Simulation summary

compound, space group, system, functional, remark, "equilibrium activation energy for diffusion by the Ru vacancy mechanism, relative to its most stable site (Ru-rich limit) [eV]", "equilibrium activation energy Q for diffusion via Al vacancies in the Ru-rich limit, measured from its lowest-energy site [eV]", "equilibrium activation energy Q for diffusion via Ru vacancies in the Al-rich limit, measured from its lowest-energy site [eV]", "equilibrium activation energy for diffusion by the Al vacancy mechanism, relative to its most stable site (Al-rich limit) [eV]"
Ru2Al3, I4/mmm, "dissolved Bi, rich limits set by the pure elements or spontaneous vacancies, ignoring other compounds", r2SCAN, this method missed its lab check; this route is in doubt, 8.32, 3.06, 3.66, 4.77